DFT results

Task: estimate the PBEsol ΔSCF on r²SCAN+rVV10 geometries result for a surface W atom (bonded to 10 W, and to In of the adsorbate; level with the adsorbate-free surface's top heavy atom; one of 3 alike) beside reacted InCl3 (split into In (on W) and 3 × Cl (on W)) on pristine W(110) (0.88 nm⁻² coverage) (remark: its lab check passed, but had no case like this; other products may be lower).
Answer: W 4f7/2 core-level binding energy (CLBE, Fermi-level reference, aligned to one measured peak) 31.04 eV and ΔBE(W 4f7/2) vs. the substrate peak -0.35 eV

Q: What does PBEsol ΔSCF on r²SCAN+rVV10 geometries give for a W atom (in C12H30N4W; bonded to 4 N, and to N of the surface) of reacted W(NtBu)2(NMe2)2 (split into C10H24N3W (on N and Ta) and C2H6N (on Ta)) on distorted, bare (100) slab of cubic TaN (0.65 nm⁻² coverage) (remark: its lab check passed, but had no case like this; the thin slab distorts; the surface is metastable, as it has a lower form; the slab is probably too thin, so it may be 0.4 eV off; its calibration, in a metal, may not carry over; other products may be lower; less sure for a transition metal in a compound)?
A: The W 4f7/2 core-level binding energy (CLBE, Fermi-level reference, aligned to one measured peak) is 32.40 eV.